Compound	Symmetry	Case	Theory	Band gap of the bands used, in HSE06 with spin-orbit coupling [eV]
monoclinic Cl2NbS2	C2/m	temperature: 300, bands: hse06, carriers: electrons, doping: 19	r2SCAN's bands fitted to HSE06's (with spin-orbit coupling)	2.31
α-N4Si3	-	temperature: 300, bands: hse06, carriers: electrons, doping: 19	r2SCAN's bands fitted to HSE06's (with spin-orbit coupling)	6.14
orthorhombic RbKPtTe2 (rubidium potassium platinum telluride)	Imm2	temperature: 300, bands: hse06, carriers: holes, doping: 19	r2SCAN's bands fitted to HSE06's (with spin-orbit coupling)	1.47
tetragonal BBe2CuS4	I-4	temperature: 300, bands: hse06, carriers: holes, doping: 19	r2SCAN's bands fitted to HSE06's (with spin-orbit coupling)	3.04
tetragonal Li6MgO4 (lithium magnesium oxide)	P4_2/nmc	temperature: 300, bands: hse06, carriers: holes, doping: 19	r2SCAN's bands fitted to HSE06's (with spin-orbit coupling)	6.31
hexagonal HSY	P-6m2	temperature: 300, bands: hse06, carriers: holes, doping: 19	r2SCAN's bands fitted to HSE06's (with spin-orbit coupling)	2.47
γ-N5P3	Imm2	-	r2SCAN's bands fitted to HSE06's (with spin-orbit coupling)	4.14
trigonal Li2MgS2 (lithium magnesium sulfide)	P-3m1	temperature: 300, bands: hse06, carriers: holes, doping: 19	r2SCAN's bands fitted to HSE06's (with spin-orbit coupling)	4.62
RbCuPdTe5	P21/m	temperature: 300, bands: hse06, carriers: electrons, doping: 19	r2SCAN's bands fitted to HSE06's (with spin-orbit coupling)	1.28
rhombohedral YBiBr6 (yttrium bismuth bromide)	R3	temperature: 300, bands: hse06, carriers: holes, doping: 19	r2SCAN's bands fitted to HSE06's (with spin-orbit coupling)	3.31